Simulation summary

defect chalcopyrite Ga2CdTe4, pair: Cd Ga by PET-MAD, in a cluster expansion on structures that the potential relaxed and DFT didn't → order–disorder transition temperature from an MLIP-based cluster expansion 800 K, T for full site disorder (MLIP-based CE) 870 K, antisite concentration at 1000 K from a cluster expansion fitted to a machine-learned potential 65.8 %, E_ord (MLIP-CE) 24 meV/atom